Compound	Space group	System	Functional	Remark	Result
Ni$_3$Cu$_4$	#12	uniaxially strained by +0.5% along [010]	DFT (PBEsol)	doubtful	density of states within about 0.2 eV of the Fermi level 0.838 states/eV per atom; spin polarisation near the Fermi level -14.55 %
MoIr	#166	+1.5% equibiaxial strain in (0001)	DFT (PBEsol)	-	density of states within about 0.2 eV of the Fermi level 0.797 states/eV per atom; mean Fermi velocity 6.294 10⁵ m/s; energy relative to the unstrained cell 13.27 meV/atom; mean in-plane stress, positive in tension 9.655 GPa
Mn$_3$Ag$_2$Zn$_5$	#123	-	DFT-LDA	-	density of states within about 0.2 eV of the Fermi level 0.547 states/eV per atom; spin polarisation near the Fermi level -37.13 %; largest spin moment on one atom 2.727 μB
B11 TiAg	P4/nmm	-	WC	-	density of states within about 0.2 eV of the Fermi level 0.521 states/eV per atom
IrCo$_2$Ag	#123	in the unit cell of TaCo$_2$Ag	DFT (PBE)	-	density of states within about 0.2 eV of the Fermi level 1.275 states/eV per atom; mean Fermi velocity 2.711 10⁵ m/s; spin polarisation near the Fermi level -64.00 %; largest spin moment on one atom 1.894 μB; Drude plasma energy (mean over directions) 5.846 eV; Drude plasma energy (in the basal plane) 5.622 eV
NbRh	Pmma	-1% uniaxial strain along [010]	DFT (PBEsol)	-	density of states within about 0.2 eV of the Fermi level 0.990 states/eV per atom; mean Fermi velocity 4.122 10⁵ m/s; energy relative to the unstrained cell 1.461 meV/atom; uniaxial stress, positive in tension -3.350 GPa
CaSn	Cmcm	+2% uniaxial strain along [001]	WC	-	density of states within about 0.2 eV of the Fermi level 0.495 states/eV per atom; energy relative to the unstrained cell 2.512 meV/atom; uniaxial stress, positive in tension 1.249 GPa
Cr2ZrTiN4	Pmm2	-	r2SCAN meta-GGA	doubtful	density of states within about 0.2 eV of the Fermi level 0.253 states/eV per atom; spin polarisation near the Fermi level -48.90 %; largest spin moment on one atom 2.587 μB